sigma-Ni$_{2}$P$_{2}$O$_{7}$ in P2$_{1}$/c, temperature: 500 by Boltzmann equation in r2SCAN+U => mean relative phonon linewidth at 500 K (BTE, r2SCAN+U) 6.10 %, off-diagonal share of the phonon thermal conductivity at 500 K in an r2SCAN+U BTE calculation 27.00 %